Simulation summary

| Formula | Space group | Functional | Result |
|---|---|---|---|
| HfWZn4 | F-43m | r²SCAN | Fermi-level DOS projected onto Hf 5d orbitals (per eV per Hf atom) 0.32; Fermi-level DOS projected onto W 5d orbitals (per eV per W atom) 1.48; Fermi-level DOS projected onto Zn 3d orbitals (per eV per Zn atom) 0.016 |
| Sr2NiPdIn4 | Amm2 | r²SCAN | Fermi-level DOS projected onto Sr 4d orbitals (per eV per Sr atom) 0.32; Fermi-level DOS projected onto Ni 3d orbitals (per eV per Ni atom) 0.45; Fermi-level DOS projected onto Pd 4d orbitals (per eV per Pd atom) 0.15; Fermi-level DOS projected onto In 5s orbitals (per eV per In atom) 0.050; Fermi-level DOS projected onto In 5p orbitals (per eV per In atom) 0.39 |
| Pd5Zn2Al | Pbam | r²SCAN | Fermi-level DOS projected onto Pd 4d orbitals (per eV per Pd atom) 0.17; Fermi-level DOS projected onto Zn 3d orbitals (per eV per Zn atom) 0.009; Fermi-level DOS projected onto Al 3p orbitals (per eV per Al atom) 0.41 |
| La3RuSn | P-1 | r²SCAN | Fermi-level DOS projected onto La 5d orbitals (per eV per La atom) 0.79; Fermi-level DOS projected onto La 4f orbitals (per eV per La atom) 0.084; Fermi-level DOS projected onto Ru 4d orbitals (per eV per Ru atom) 0.36; Fermi-level DOS projected onto Sn 5s orbitals (per eV per Sn atom) 0.024; Fermi-level DOS projected onto Sn 5p orbitals (per eV per Sn atom) 0.23 |